{"formula": "4H-SiC", "case": "complex formed by B substituting for C and B substituting for Si, 4H polytype, charge 0, Cs symmetry, local vibrational mode: the 2nd highest of 2, mostly of atoms other than the defect's B and B, in a phonon gap", "xc": "r2SCAN meta-GGA", "squared amplitude of the normalised mass-weighted eigenvector on a C atom 1.64 Å from the defect B, larger of 2 such values": 0.37, "lower of the kinetic energy distribution (KED) fractions for the 2 carbon atoms 1.64 Å from the defect's boron": 0.25, "kinetic energy distribution (KED) fraction of the mode for the defect B nearest C": 0.09}
{"formula": "rutile-phase TiO2 containing 2 Al and 1 Mo in place of Ti atoms per 16 formula units", "case": "lowest-energy configuration found, relaxed at zero stress, space group Cm, ideal rutile axes a ≤ b, single domain, clamped, 0 K", "xc": "r²SCAN+rVV10 with PBEsol's Born charges and ε∞", "remark": "this method missed its lab check; functionals disagree on whether it's polar; the cell is polar, so this may be a frozen ferroelectric's response; undoped rutile TiO2 comes out much too soft", "minimum principal static relative permittivity": 181, "middle eigenvalue of the static dielectric tensor": 204, "max. principal static k-value": 219}
{"formula": "bare Nb(110) following fluorine adsorption, 19.6 × 10¹⁴ cm⁻² F added", "case": "removal of one surface atom as NbF5(g), 0.92 nm² supercell", "xc": "RPBE//r²SCAN+rVV10", "remark": "not checked against measurements; a rebuilt layer, which a real surface needn't reach; an upper bound", "removal energy at the easiest site found, with any ligands taken from the surface [eV]": -0.31}
{"formula": "As substituting for Si at the coincidence interface of Si-terminated NiSi2(111) with Si-terminated 3C-SiC(111)", "case": "one solute atom per 1.13 nm², matched at 9:13 surface cells, rotated by 13.9°, SiC strained by 2.9% and 2.9%", "xc": "DFT (PBEsol)", "remark": "the same calculation in r2SCAN missed its lab check; an idealized interface, with no sites tried inside the SiC; the conductor would break within itself first; includes a transfer of charge that parted faces wouldn't have", "Rice-Wang change in work of separation per solute atom, solute on the SiC fracture surface (negative if embrittling) [eV]": -1.69}
{"formula": "gas-phase dissociative ionization e⁻ + Hf(OMe)4(OMe2) → Hf(OMe)3(OMe2) + OCH3⁺ (rearranged) + 2 e⁻", "xc": "PBE0-D3(BJ)//ωB97X-D3(BJ)", "remark": "not checked against measurements", "E_th (thermochemical, 0 K) [eV]": 12.25}
{"formula": "α-cristobalite SiO2 (101) with silanol number α_OH = 4.9 nm⁻² (single silanols)", "case": "C atom (in a molecule with no bond to the surface; bonded to 3 H and Si; one of 3 alike) of intact adsorbed SiMe3(NH2), at a coverage of 0.61/nm²", "xc": "HSE06 ΔSCF on r²SCAN+rVV10 geometries", "remark": "its lab check passed, but had no case like this", "C 1s BE (vs. E_vac of the adsorbate-free surface, one-point calibration to experiment) [eV]": 289.76}
{"formula": "amorphous InGaZnO4 with 6.9 OH per nm²", "case": "surface Ga atom (bonded to 3 O, and to N of the adsorbate; 1.0 Å below the adsorbate-free surface's top heavy atom) beside reacted Zr(NEtMe)4 (turned into C12H33N4Zr (with H from the slab, on Ga and O)), coverage 0.43 per nm²", "xc": "r²SCAN ΔSCF on r²SCAN+rVV10 geometries", "remark": "its lab check passed, but had no case like this; one small patch, and a learned potential made the glass; the surface is metastable, as it has a lower form; its calibration, in a metal, may not carry over; other products may be lower", "Ga 2p3/2 BE (vs. E_vac of the adsorbate-free surface, one-point calibration to experiment) [eV]": 1121.83}
{"formula": "the reaction Cu(P(CH3)3)Cp(g) + 1/2 O2(g) + NH3(g) → Cu(s) + CpH(g) + P(CH3)3(g) + 1/2 N2(g) + H2O(g)", "xc": "RPBE//rev-vdW-DF2", "remark": "this method missed its lab check, putting depositions too far uphill", "reaction energy (electronic) [eV]": -1.92, "reaction free energy at 200 °C with each gas at 1 bar [eV]": -2.64, "reaction free energy at 300 °C with each gas at 1 bar [eV]": -2.77, "reaction free energy at 400 °C with each gas at 1 bar [eV]": -2.89}
{"formula": "cleavage of hydrogen from surface-bound CH3CHCH3, with CH3CCH3 and H both staying adsorbed, on NiAl(100) terminated by aluminum", "xc": "optB88-vdW//rev-vdW-DF2", "remark": "not checked against measurements", "energy of reaction with all species adsorbed separately [eV]": -0.04}
{"formula": "EtSH adsorbed on Ge(100)-(2×1), with one SH and one H on each dimer, and every SH on the same side of the row", "case": "not dissociated, surface concentration 0.78E14 cm-2", "xc": "RPBE-D3//r²SCAN+rVV10", "remark": "not checked against measurements", "binding energy to the surface (negative if bound) [eV]": -0.40}
{"formula": "monoclinic HfO2", "case": "complex formed by Lu substituting for Hf and the O vacancy, 3-coordinate O site, mean O–Hf bond length 2.08 Å, spin-only moments 0 μB (charge +1) and 1 μB (charge 0), charge 0 in a higher-lying local minimum", "xc": "HISS", "remark": "such values missed their lab check", "lattice relaxation energy in charge state +1, starting from the relaxed structure of charge state 0 [eV]": 1.39, "S_HR in charge state +1, from the geometry of charge state 0": 46, "ħω_eff, charge state q = +1, along the +1/0 configuration coordinate [meV]": 26, "lattice relaxation energy in charge state 0, starting from the relaxed structure of charge state +1 [eV]": 1.41, "S_HR in charge state 0, from the geometry of charge state +1": 45, "ħω_eff, charge state q = 0, along the +1/0 configuration coordinate [meV]": 27}
{"formula": "uncoated rutile-phase TiO2(110)", "case": "ordered monolayer of the thiol C11H24OS (R-SH → RS* + H*, R = 11-hydroxyundecyl, H* on a surface anion), areal density 3.49 nm⁻², 2-molecule supercell", "xc": "r²SCAN+rVV10 on rev-vdW-DF2 geometries", "remark": "this kind of calculation missed its lab check; sensitive to the slab's thickness; such changes were mostly too negative; protons moved, so the layer isn't quite the equation's product", "surface-dipole contribution to the work function change on coating (vacuum-level step, no band bending) [eV]": -1.34}
{"formula": "pristine MgO(100)", "case": "one impact of a neutral 50 eV Ar atom, along the surface normal, projectile path 1.09 Å from O and 1.11 Å from Mg, each at the top of the surface, 0 K slab, depths from the highest atom of the host, negative above it", "xc": "r²SCAN molecular dynamics", "remark": "the total energy wasn't well conserved; one trajectory, not a mean", "E_kin,slab(t = 23.1 fs) [eV]": 12.62, "E_kin,slab(t = 32.2 fs) [eV]": 21.00, "E_kin,slab(t = 125.9 fs) [eV]": 16.41, "E_kin,slab(t = 169.5 fs) [eV]": 13.25, "E_kin,slab(t = 202.3 fs) [eV]": 14.83, "E_kin,slab(t = 234.2 fs) [eV]": 14.11}
{"formula": "CH3CH2I* → CH2CH2I* + H* step on the (0001) facet of Ru precovered with 0.6 p-cymene per nm²", "case": "1.59 nm² cell, cymene: p-cymene", "xc": "rev-vdW-DF2", "remark": "this method missed its lab check on clean surfaces' barriers; the saddle is mainly another motion than the bond's breaking; a reactant or product has no intact minimum; the clean surface's cell may differ in width; the clean surface's value is doubtful; further bonds break past the saddle", "ΔE_TS relative to the clean surface (gas-phase reference for both) [eV]": 0.18}
{"formula": "amorphous InGaZnO_x (In/Ga/Zn molar ratio 3/2/1)", "case": "O atom (bonded to 2 In, 1 Ga and 1 Zn; 3.53 Å from the defect) at interstitial H (charge +1; as a hydroxyl; nearest metals Ga at 2.4 Å, In at 2.6 Å, Ga at 2.7 Å, Ga at 2.7 Å and In at 3.2 Å)", "xc": "r2SCAN meta-GGA", "remark": "not checked against measurements; a learned potential made the glass; without the cell's charged background, about 0.2 eV higher per unit of positive charge; with the core hole its sign may differ", "ΔE_B(O 1s, initial state) with respect to the pristine-film O average [eV]": 0.29, "defect-induced initial-state shift in the O 1s binding energy of the same atom [eV]": 0.17}
{"formula": "amorphous InGaZnO_x (In/Ga/Zn molar ratio 4/2/3)", "case": "O atom (bonded to 2 In and 1 Zn; 2.72 Å from the defect) at an O vacancy holding one H (charge -1; as H on metal; the missing O was bonded to 3 In and 1 Zn; nearest metals In at 2.0 Å, In at 2.0 Å, Zn at 2.3 Å, In at 2.7 Å and Zn at 3.2 Å)", "xc": "HSE06 on r²SCAN geometries", "remark": "such values missed their lab check; a learned potential made the glass; it may ionize in a larger cell; metals trap two of the electrons, and in HSE06 such forms are almost never as stable as charge +1", "nuclear quadrupole coupling constant C_Q of ¹⁷O [MHz]": 5.19}